Crystal; System; Theory; Remark; Lower-bound log₁₀ uptake-rate ratio, TiSi2(001)/SiO2, at 150 °C; Lower-bound log₁₀ uptake-rate ratio, TiSi2(001)/SiO2, at 250 °C; Lower-bound log₁₀ uptake-rate ratio, TiSi2(001)/SiO2, at 350 °C; Upper estimate of the log10 relative uptake rate, TiSi2 (001) versus SiO2, at 150 °C; Upper estimate of the log10 relative uptake rate, TiSi2 (001) versus SiO2, at 250 °C; Upper estimate of the log10 relative uptake rate, TiSi2 (001) versus SiO2, at 350 °C
bare C54-TiSi2(001) versus amorphous SiO2 with 4.1 OH per nm²; initial uptake of (1,3-cyclohexadiene)(p-cymene)ruthenium with no inhibitor, precursor at 10 Pa; transition-state theory on r²SCAN+rVV10 (no better than guessing on published processes); "this method missed its lab check on sticking probabilities; first steps on ideal surfaces, not a film's selectivity; one patch of a glass that a learned potential made; the limits are for a further step that takes 1 s or no time; the slab has a lower form; this approach missed its lab check on selectivity; uptake on SiO2 may be too low; uptake on TiSi2(001) may be too high"; 1.3; 2.3; 3.1; 7.1; 9.6; 11.3